Computed values

r2SCAN+rVV10 gives the etch step (*Ge)2(*GeCl)GeCl + HCl(g) → (*Ge)2GeCl2 + *GeHCl (HCl breaking the Ge-Ge dimer bond) on mono-Cl-terminated Ge(100)-(2×1) (one Cl bonded to each dimer atom) (simulation cell with a 1.28 nm² cross-section parallel to the surface) a length of the Ge–Cl bond formed in the reaction, in the product geometry of 2.16 angstrom and a length of the Ge–H bond formed in the reaction, in the product geometry of 1.55 angstrom.